Simulation summary

At the r2SCAN+U level, Sr2FeScO5 (space group Pmc21) shows a density ρ of 4.53 g/cm³.
According to DFT-r2SCAN, BaO (space group P63/mmc) has a degree of elongation of the equilibrium particle shape of 1, an equilibrium morphology flatness of 1.21, an area fraction of the dominant facet family in the Wulff shape of 40 %, a surface energy weighted by Wulff facet area fractions of 0.40 J/m², an E_form (5 nm NP) of -2.629 eV per atom and a Wulff shape sphericity Ψ of 0.85.
According to DFT-HSE06, KBiO3 (space group P6322, #182) has a formation energy from the elements of -1.10 eV per atom.
At the r2SCAN+rVV10 level, CaMgSe2 (space group R-3m, #166) shows a density ρ of 4.02 g/cm³, an energy above the convex hull of competing phases of 20 meV atom⁻¹ and an E_coh of 4.24 eV per atom.
At the DFT-r2SCAN level, Na4Pt7Ga6 (space group Im-3m) shows an atomic volume of 16.8 Å3/atom.
According to the study of a defect (r2SCAN, against HSE06's band edges), the P_S defect in Rb3Nd3SeS5 (space group P63, #173) has a defect formation energy at mid-gap under the most favorable growth conditions of 1.33 eV.
According to DFT-HSE06, Al3BC3 (space group P-3c1) has a calculated Eg^dir of 3.13 eV.
According to DFT-HSE06, Ag4BeAl2Si3O12 (space group P-42c, #112) has a calculated Eg^dir of 3.58 eV, a calculated band gap with SOC of 3.54 eV, a density ρ of 3.44 g/cm³ and an energy above the convex hull of competing phases of 23 meV atom⁻¹.
At the DFT-r2SCAN level, Na2Zr9O6N6 (space group C2/m, #12) shows a K0 of 127 GPa.
At the DFT-HSE06 level, LiNiAlBr6 (space group C2) shows a calculated bandgap of 3.72 eV.
At the r2SCAN+rVV10 level, Na2CdSnS4 (space group I-4, #82) shows a formation energy from the elements of -0.94 eV per atom.
According to DFT-r2SCAN, the (311) surface of MgZrRu2 (space group Fm-3m) has a vacuum work function of 3.56 eV.